crystal & symmetry & case & method & remark & result \\
\hline
4H-SiC & P63mc & Cl on C's site next to Si on C's site, 4H polytype, charge +2, spin 1/2, on the hexagonal site of C and the quasi-cubic site of C, about Cs symmetry, nucleus: Si with 3 C at 1.84 Å, 1 Cl at 2.54 Å and 3 Si at 2.62 to 2.64 Å, with the most spin & HSE06 & - & Voronoi atomic spin population ρ 0.334 electrons; net s-electron spin within the atom's projector augmented-wave sphere 0.018 electrons; p-orbital spin population in the atom's PAW sphere 0.143 electrons; d-orbital spin population in the atom's PAW sphere 0.012 electrons \\
diamond-cubic Ge & - & point defect Zn$_\text{i}$, at the measured lattice, charge +1, spin 1/2, about Td symmetry, nucleus: Ge with 4 Ge at 2.44 to 2.45 Å, 8.5 Å from the atom with the most spin, mean of 12 alike & PBEsol on HSE06 geometries & probably depends on the cell's size & Voronoi atomic spin population ρ 0.004 electrons \\